Calculations on CaLa2Cu3 (P4/mmm) with DFT (r2SCAN) yield a principal EFG component V$_{zz}$ at the La site of -3.29 ×10²¹ V/m², a η$_{Q}$(La) of 0.00, a magnitude of e²qQ/h at the La site of 16.4 MHz and a highest-frequency La NQR line of 3.51 MHz.
With DFT (r2SCAN), we obtain for pyrochlore Ho$_{2}$Ru$_{2}$O$_{7}$ a principal EFG component V$_{zz}$ at the Ru site of -15.3 ×10²¹ V/m², a η$_{Q}$(Ru) of 0.04, a magnitude of e²qQ/h at the Ru site of 171 MHz and a highest-frequency Ru NQR line of 51.2 MHz.
Calculations on tetragonal CaRuP (P4/nmm) with DFT (r2SCAN) yield a principal EFG component V$_{zz}$ at the Ca site of -1.48 ×10²¹ V/m², a η$_{Q}$(Ca) of 0.00, a magnitude of e²qQ/h at the Ca site of 1.46 MHz, a highest-frequency Ca NQR line of 0.313 MHz, a principal EFG component V$_{zz}$ at the Ru site of 3.48 ×10²¹ V/m² and a η$_{Q}$(Ru) of 0.00.
With DFT (r2SCAN), we obtain for SrRh2SnP (P4/nmm) a principal EFG component V$_{zz}$ at the P site of -2.93 ×10²¹ V/m² and a η$_{Q}$(P) of 0.00.
Calculations on hexagonal Ca$_{6}$AlN$_{5}$ (P6$_{3}$/mcm) with DFT (r2SCAN) yield a principal EFG component V$_{zz}$ at the Ca site of 2.86 ×10²¹ V/m², a η$_{Q}$(Ca) of 0.46, a magnitude of e²qQ/h at the Ca site of 2.82 MHz, a highest-frequency Ca NQR line of 0.590 MHz, a principal EFG component V$_{zz}$ at the Al site of 8.01 ×10²¹ V/m² and a η$_{Q}$(Al) of 0.00.
Calculations on orthorhombic Y$_{2}$BiRuO$_{8}$ (Cmmm) with DFT (r2SCAN) yield a principal EFG component V$_{zz}$ at the Y site of 1.44 ×10²¹ V/m², a η$_{Q}$(Y) of 0.42, a principal EFG component V$_{zz}$ at the Bi site of 39.5 ×10²¹ V/m², a η$_{Q}$(Bi) of 0.29, a magnitude of e²qQ/h at the Bi site of 403 MHz and a highest-frequency Bi NQR line of 66.7 MHz.
Calculations on monoclinic Fe$_{3}$CoP$_{4}$ (Pm) with DFT (r2SCAN) yield a principal EFG component V$_{zz}$ at the Co site of 0.89 ×10²¹ V/m², a η$_{Q}$(Co) of 0.68, a magnitude of e²qQ/h at the Co site of 9.04 MHz and a highest-frequency Co NQR line of 1.84 MHz.
With DFT (r2SCAN), we obtain for tau-Hf$_{2}$Co$_{21}$B$_{6}$ a principal EFG component V$_{zz}$ at the Hf site of 0.00 ×10²¹ V/m², a principal EFG component V$_{zz}$ at the B site of 0.31 ×10²¹ V/m², a η$_{Q}$(B) of 0.00, a magnitude of e²qQ/h at the B site of 0.303 MHz and a highest-frequency B NQR line of 0.152 MHz.
With r²SCAN+U, we obtain for monoclinic CsNp$_{2}$F$_{8}$ (C2/m) a principal EFG component V$_{zz}$ at the Cs site of 1.65 ×10²¹ V/m², a η$_{Q}$(Cs) of 0.75, a magnitude of e²qQ/h at the Cs site of 0.137 MHz and a highest-frequency Cs NQR line of 0.028 MHz.
With r²SCAN+U, we obtain for tetragonal Cs$_{4}$LiNp$_{3}$O$_{12}$ (I4/mmm) a principal EFG component V$_{zz}$ at the Cs site of 6.16 ×10²¹ V/m², a η$_{Q}$(Cs) of 0.16, a magnitude of e²qQ/h at the Cs site of 0.511 MHz, a highest-frequency Cs NQR line of 0.109 MHz and a principal EFG component V$_{zz}$ at the Li site of 0.00 ×10²¹ V/m².
With DFT (r2SCAN), we obtain for hexagonal UCoGe (P6$_{3}$/mmc) a principal EFG component V$_{zz}$ at the Co site of 9.09 ×10²¹ V/m², a η$_{Q}$(Co) of 0.00, a magnitude of e²qQ/h at the Co site of 92.3 MHz, a highest-frequency Co NQR line of 19.8 MHz, a principal EFG component V$_{zz}$ at the Ge site of 4.61 ×10²¹ V/m² and a η$_{Q}$(Ge) of 0.00.
With DFT (r2SCAN), we obtain for orthorhombic Y$_{2}$Ni$_{2}$Ge$_{3}$ (Cmcm) a principal EFG component V$_{zz}$ at the Ni site of -1.92 ×10²¹ V/m², a η$_{Q}$(Ni) of 0.69, a magnitude of e²qQ/h at the Ni site of 7.53 MHz and a highest-frequency Ni NQR line of 4.05 MHz.